{"formula": "monoclinic HfO2", "sg": "No. 14", "case": "W-Sn pair (W_Hf–Sn_Hf), charge state +1, total spin 1/2, approximate point group C1", "xc": "DD-PBE0 on HSE06 geometries", "sum of Hf atomic spin populations [electrons]": 0.03, "sum of O atomic spin populations [electrons]": 0.22, "sum of Sn atomic spin populations [electrons]": 0.00, "sum of W atomic spin populations [electrons]": 0.75}